Computed values

DFT (PBEsol) run on AlMgPt (Pnma), neutral V_Pt center, 24 atoms/cell finished: electronic DOS in a window of about ±0.4 eV centered on the Fermi energy = 0.350 states/eV per atom
HSE06 hybrid DFT run on GaMg4Pt2Si (P-6m2), neutral Ga_Mg center (next to 3 Ga, 4 Mg and 4 Pt), 32 atoms/cell finished: electronic DOS in a window of about ±0.4 eV centered on the Fermi energy = 0.164 states/eV per atom
rVV10 run on W2N3 (P63/mmc), O substituting for N (3-fold site), 1 in 24 finished: electronic DOS in a window of about ±0.4 eV centered on the Fermi energy = 0.380 states/eV per atom
HSE06 hybrid DFT run on BaScP (P4/nmm) finished: electronic DOS in a window of about ±0.4 eV centered on the Fermi energy = 0.594 states/eV per atom
DFT (PBEsol) run on Al2NiW (Fm-3m), Cu_Ni center, 1/8 substitution finished: electronic DOS in a window of about ±0.4 eV centered on the Fermi energy = 0.783 states/eV per atom
r2SCAN meta-GGA run on MnCr2TeO8 (Cmmm) (remark: not the ground state) finished: electronic DOS in a window of about ±0.4 eV centered on the Fermi energy = 0.199 states/eV per atom, degree of spin polarisation around EF = 91.33 %, highest spin magnetic moment among all atomic sites = 2.915 Bohr magnetons
DFT-LDA run on Mo3Se8Ta (Pm) finished: electronic DOS in a window of about ±0.4 eV centered on the Fermi energy = 0.343 states/eV per atom
DFT-LDA run on PdNi2Ge2 (P1), In substituting for Pd (12-fold site), 1 in 6 finished: electronic DOS in a window of about ±0.4 eV centered on the Fermi energy = 0.449 states/eV per atom
DFT (PBEsol) run on AlGe3Sr2Zn4 (P-4m2), neutral V_Zn center (site 1 of 3), 30 atoms/cell finished: electronic DOS in a window of about ±0.4 eV centered on the Fermi energy = 0.286 states/eV per atom
r2SCAN meta-GGA run on Cu5Ge (R32), neutral V_Cu center (next to 9 Cu and 3 Ge), 24 atoms/cell finished: electronic DOS in a window of about ±0.4 eV centered on the Fermi energy = 0.271 states/eV per atom
HSE06 hybrid DFT run on AlCu7 (Fm-3m) finished: electronic DOS in a window of about ±0.4 eV centered on the Fermi energy = 0.219 states/eV per atom
DFT (PBEsol) run on Ni2SbSc (Fm-3m), Ga_Sb center, 1/8 substitution finished: electronic DOS in a window of about ±0.4 eV centered on the Fermi energy = 0.527 states/eV per atom
r2SCAN meta-GGA run on CHf2Tl (P63/mmc), Ag_Tl center, 1/8 substitution finished: electronic DOS in a window of about ±0.4 eV centered on the Fermi energy = 0.345 states/eV per atom
r2SCAN meta-GGA run on Al6CrTi (P4/mmm), neutral V_Ti center, 32 atoms/cell finished: electronic DOS in a window of about ±0.4 eV centered on the Fermi energy = 0.402 states/eV per atom, degree of spin polarisation around EF = -13.19 %, net spin magnetisation per cell = 9.762 Bohr magnetons, highest spin magnetic moment among all atomic sites = 2.862 Bohr magnetons
r2SCAN meta-GGA run on Y3RhIn2Al3 (P31m) finished: electronic DOS in a window of about ±0.4 eV centered on the Fermi energy = 0.381 states/eV per atom
r2SCAN meta-GGA run on AlNbCN (P3m1), B substituting for C, 1 in 9 finished: electronic DOS in a window of about ±0.4 eV centered on the Fermi energy = 0.360 states/eV per atom